Computed values

[DFT (PBEsol)] GaV2N (R-3m, no. 166): density of states within about 0.2 eV of the Fermi energy = 0.957 states/eV per atom, ⟨vF⟩ = 3.109 10⁵ m/s, polarization-averaged intraband plasma energy = 5.125 eV, intraband plasma frequency ωp (E ∥ ab) = 5.032 eV, Drude plasma energy ħω_p along the c axis = 5.308 eV, directionally averaged resistivity–mean free path product = 7.229 10⁻¹⁶ Ω m²
[HSE06 hybrid DFT] Cu3YSi2 (Cmmm, no. 65): density of states within about 0.2 eV of the Fermi energy = 0.231 states/eV per atom